Simulation summary

According to DFT (PBEsol), a neutral Zr-site vacancy (V_Zr) (next to 1 Ga, 12 Mn and 3 Zr) in Zr₃Mn₈Ga in P3m1, trigonal (36-atom host supercell) (remark: doubtful) has a cell spin magnetic moment of 1.449 μB and a max. atomic spin moment m_s of 0.887 μB. According to r2SCAN+D3(BJ)-ATM, a substitutional Mg impurity at the Na site (Mg_Na) in NaLa₂RuO₆ in P2₁/c, monoclinic (site fraction 1/4) (remark: not the ground state) has a cell spin magnetic moment of 11 μB and a max. atomic spin moment m_s of 1.711 μB. According to vdW-DF-cx, a substitutional In impurity at the Sn site (In_Sn) in Mg₃CdSn₂O₈ in C2/m, monoclinic (site fraction 1/4) has a cell spin magnetic moment of 0.975 μB and a max. atomic spin moment m_s of 0.181 μB. At the r2SCAN+rVV10 level, Ge substituting for Fe in LiFeSi2O6 in C2/c (1 in 4) (remark: not the ground state) shows a cell spin magnetic moment of 14 μB and a max. atomic spin moment m_s of 3.903 μB. At the TASK level, a neutral Sr vacancy (site 1 of 5) in Sr5Ca3Si4 in Pm (24-atom cell) shows a cell spin magnetic moment of 2 μB. At the r2SCAN+rVV10 level, a substitutional Co impurity at the Zn site (Co_Zn) in Sr₂ZnTe₂F₂ in P4̄m2, tetragonal (site fraction 1/4) shows a cell spin magnetic moment of 3 μB and a max. atomic spin moment m_s of 2.361 μB. According to r2SCAN meta-GGA, Ca substituting for K in K2UF6 in P-62m (25% Ca) has a cell spin magnetic moment of 5 μB and a max. atomic spin moment m_s of 2.154 μB. At the r2SCAN meta-GGA level, a substitutional Co impurity at the Mo site (Co_Mo) in A15 Mo₃Ge in Pm3̄n, cubic (site fraction 1/24) (remark: doubtful) shows a cell spin magnetic moment of 2.304 μB.